Simulation summary

[GGA-PBEsol] Nb, diffusion of the Co_Nb-v_Nb complex, path: the lowest for long-range travel (remark: this method makes the host too soft in shear; an unconfirmed saddle; this method missed its lab check): lowest slope of migration energy vs. tensile biaxial strain in the (110) plane among hop orientations = -37 meV/%, strain derivative of the migration barrier for biaxial strain in the (110) plane (tensile positive), maximum over orientations = 10 meV/%, dE_m/dε (uniaxial stress ∥ [100], tensile ε > 0) = -9 meV/%